Computed values

trigonal Sc$_{2}$AuGa$_{3}$ [No. 156], (11$\bar{2}$0) surface plane, 8.6 Å film | PBEsol | electron work function: 4.36 eV
TiHfCN [P4/mmm], (110) surface, 11.0 Å film | BLYP | electron work function: 2.55 eV
trigonal Fe$_{2}$Co$_{3}$Ga [No. 164], (10$\bar{1}$0) surface plane, 10.3 Å film | r2SCAN+rVV10 | electron work function: 4.44 eV
Zr$_{2}$ZnC, (001)-cut slab, about 9 Å thick (on the ordered crystal's own axes) | PBEsol | electron work function: 3.85 eV